Calculated properties

## cleavage of the SeOCl–O bond in gas-phase SeO₂Cl
PBE0-D3(BJ)//ωB97X-D3(BJ) results
remark: not checked against measurements
dissociation energy at 0 K: 2.39 eV

## removal of SiH₃ from gaseous Ir(SiH₃)(CO)₄ to leave Ir(CO)₄
B2GP-PLYP-D3(BJ)//ωB97X-D3(BJ) results
remark: not checked against measurements
dissociation energy at 0 K: 3.11 eV

## cleavage of the HfCl₃(C₂H₄)–Cl bond in gas-phase HfCl₄(C₂H₄)
B2GP-PLYP-D3(BJ)//ωB97X-D3(BJ) results
remark: not checked against measurements
dissociation energy at 0 K: 4.20 eV

## the gas-phase dissociation RuHF3 → RuHF2 + F
ωB97M-V//ωB97X-D3(BJ) results
remark: not checked against measurements; a ground state's spin is unsure
dissociation energy at 0 K: 3.20 eV

## gas-phase dissociation CF3CH2 → CH2=CF2 + F, parent molecule: 2,2,2-trifluoroethyl radical
ωB97M-V//ωB97X-D3(BJ) results
remark: not checked against measurements
dissociation energy at 0 K: 2.63 eV

## gas-phase dissociation SiCl2(SMe2) → SiCl(SMe2) + Cl
PBE0-D3(BJ)//ωB97X-D3(BJ) results
remark: not checked against measurements
dissociation energy at 0 K: 4.21 eV

## gas-phase dissociation WCl5(OEt) → WCl4(OEt) + Cl
B2GP-PLYP-D3(BJ)//ωB97X-D3(BJ) results
remark: not checked against measurements
dissociation energy at 0 K: 2.51 eV

## cleavage of the PtBr₂–Br bond in gas-phase PtBr₃
B2GP-PLYP-D3(BJ)//ωB97X-D3(BJ) results
remark: not checked against measurements
dissociation energy at 0 K: 1.72 eV